DFT results

| Compound | Space group | Case | Method | Remark | Surface energy [J/m2] |
|---|---|---|---|---|---|
| Ti2TaB4 (110) | Imm2, No. 44 | - | r2SCAN | - | 3.35 |
| Ir3Pt5P3 | I41md | (001) surface | PBEsol | - | 1.48 |
| Fe3CoAlSi3 (3-1-21) | R3, No. 146 | - | r2SCAN | - | 2.16 |
| HfRuTe (331) | F-43m, No. 216 | - | r²SCAN+rVV10 | may be polar | 1.85 |
| AlNbMoO6 (201) | Cmmm, No. 65 | - | r²SCAN+rVV10 | may be polar | 1.57 |
| KScSe2 | R-3m | (10-14) surface | r2SCAN | - | 0.33 |
| CdBe2S3 | Cmc21 | (310) surface | r2SCAN | - | 0.53 |
| Be49C17N10 | Cm | (001) surface | r2SCAN | - | 1.28 |
| CuHgZnBeAlTe5 (10-1) | C2, No. 5 | - | r²SCAN+rVV10 | - | 0.46 |
| Sn2SbSe6 (10-11) | P-31m, No. 162 | - | r²SCAN+rVV10 | - | 0.33 |
| In3GaSe3 (210) | Pnnm, No. 58 | - | r²SCAN+rVV10 | - | 0.49 |
| Pr5Si4 (11-20) | P6/mmm, No. 191 | - | r2SCAN | - | 1.17 |
| Y3SiN4H (100) | I4/mcm, No. 140 | - | r2SCAN | - | 1.77 |
| ordered K0.5Li0.5C (001) | Pmmn, No. 59 | - | r2SCAN | - | 0.23 |
| K3As2 | P21 | (001) surface | r²SCAN+rVV10 | - | 0.17 |
| KHg2InS4 (001) | I222, No. 23 | - | r2SCAN | - | 0.18 |